Calculated properties

Within AM05, ZnYPO [P4/nmm] is found to have a calculated smallest direct gap of 1.325 eV.
CdKSbCl6 [P312] was studied in r2SCAN meta-GGA, where its calculated smallest direct gap equals 3.765 eV.
Within vdW-DF-cx, Al4GaInN6 [Cm] is found to have a calculated smallest direct gap of 2.502 eV.
Within r2SCAN0, CaSr2Sb2 [P-3m1] is found to have a calculated smallest direct gap of 2.045 eV.